formula & symmetry & functional & lowest zone-centre optic mode frequency (negative when imaginary) [cm^-1] \\
\hline
NbRuPtAl & I-4m2 & PBEsol & 129.2 \\